Computed values

1. second transition state in the aqueous oxidation of the Si-Sb bond of Si(OH)3-SbH2 (a cluster model of antimony-doped silicon) by HO2⁻, 3 further explicit waters, etchant at 1 mol/L, multistep oxidation; at this point: Sb-O forms, Si-Sb breaks, O-O breaks and H transfer: B3LYP-D4/C-PCM distance between the central Si and the leaving Sb 2.922 Å, imaginary frequency magnitude 209 1/cm
2. elementary step SiH2I2* → SiHI2* + H* on CoSi2(111) (Si termination) with N,N'-diisopropylacetamidinate pre-adsorbed at 1.3 per nm², 1.49 nm² cell, iPr-amd: N,N'-diisopropylacetamidinate: rev-vdW-DF2 (remark: not checked against measurements) energy of reaction with all species adsorbed separately -0.92 eV